{"formula": "orthorhombic NaThBi₄", "sg": "Cmcm", "xc": "r²SCAN+rVV10", "formation enthalpy [eV atom⁻¹]": -0.43}
{"formula": "monoclinic Na₂SnS₃", "sg": "C2/m", "xc": "r2SCAN meta-GGA", "formation enthalpy [eV atom⁻¹]": -1.03}
{"formula": "tetragonal Pd₅CdAs", "sg": "P4/mmm", "xc": "r2SCAN meta-GGA", "formation enthalpy [eV atom⁻¹]": -0.41}
{"formula": "cubic Cu₇Sn₂S₈", "sg": "F4̄3m", "xc": "r2SCAN meta-GGA", "formation enthalpy [eV atom⁻¹]": -0.35}
{"formula": "ScAlCO", "sg": "R-3m", "xc": "r2SCAN meta-GGA", "formation enthalpy [eV atom⁻¹]": -1.92}
{"formula": "tetragonal CuP₃", "sg": "I4̄2d", "xc": "HSE06 hybrid DFT", "formation enthalpy [eV atom⁻¹]": -0.09}
{"formula": "V3W3Si2", "sg": "R32", "xc": "r2SCAN meta-GGA", "formation enthalpy [eV atom⁻¹]": -0.40}
{"formula": "benitoite-type BaSi₄O₉", "xc": "DFT (PBEsol)", "formation enthalpy [eV atom⁻¹]": -2.94}
{"formula": "BaRh4Al2As2", "sg": "I4/mmm", "xc": "r2SCAN meta-GGA", "formation enthalpy [eV atom⁻¹]": -0.99}
{"formula": "rhombohedral Ti₆Sn₂C₅", "sg": "R3̄m", "xc": "r2SCAN meta-GGA", "formation enthalpy [eV atom⁻¹]": -0.80}
{"formula": "monoclinic YSiCl₅", "sg": "C2/m", "xc": "r²SCAN+D4", "formation enthalpy [eV atom⁻¹]": -1.82}
{"formula": "trigonal RePt₂Au₂", "sg": "P3̄m1", "xc": "r2SCAN meta-GGA", "formation enthalpy [eV atom⁻¹]": -0.01}
{"formula": "hexagonal Nb₃₀Al₆Sn₁₈O", "sg": "P6̄2m", "case": "treated as non-magnetic", "xc": "r2SCAN meta-GGA", "formation enthalpy [eV atom⁻¹]": -0.26}
{"formula": "monoclinic InRh₅V₆O₂₄", "sg": "C2/m", "xc": "DFT-LDA", "formation enthalpy [eV atom⁻¹]": -2.00}
{"formula": "Ti2Mo5S13", "sg": "R3", "xc": "DFT-LDA", "formation enthalpy [eV atom⁻¹]": -1.10}
{"formula": "cubic PtGaSi", "sg": "F4̄3m", "xc": "r2SCAN meta-GGA", "formation enthalpy [eV atom⁻¹]": -0.54}